[r2SCAN+U] KMn3O4 (I-4): maximum atomic magnetic moment μ_max = 4.02 μ_B, μ_0M_s = 0.43 T, ferromagnetic stabilization energy relative to the lowest competing magnetic order = -69 meV per magnetic atom
[HSE06 hybrid DFT] LiBaInSb2 (I-4m2): calculated band gap Eg = 0.46 eV